tetragonal AuCu4 [I4/m] by PET-OMat-S (machine-learned potential) => second-order elastic constant C44 57.52 GPa, VRH Poisson's ratio 0.387, polycrystalline P-wave velocity 4.026 km/s, vt (polycrystal) 1.730 km/s, Debye temperature from elastic constants 246.9 K
tetragonal As4CdIn2Sn [I-42m] by GGA-PBEsol => second-order elastic constant C44 33.99 GPa, VRH Poisson's ratio 0.302, polycrystalline P-wave velocity 3.974 km/s, vt (polycrystal) 2.117 km/s, Debye temperature from elastic constants 231.7 K
Lu2PtAl3 [R-3m] by MACE-MPA-0 (machine-learned potential) => second-order elastic constant C44 67.82 GPa, VRH Poisson's ratio 0.257, polycrystalline P-wave velocity 4.548 km/s, vt (polycrystal) 2.601 km/s, Debye temperature from elastic constants 324.4 K
rhombohedral Ga7P5Sb2 [R3m] by GGA-PBEsol => second-order elastic constant C44 37.34 GPa, VRH Poisson's ratio 0.258, calculated Vickers hardness (empirical relation) 6.149 GPa, polycrystalline P-wave velocity 5.154 km/s, vt (polycrystal) 2.943 km/s, Debye temperature from elastic constants 345.6 K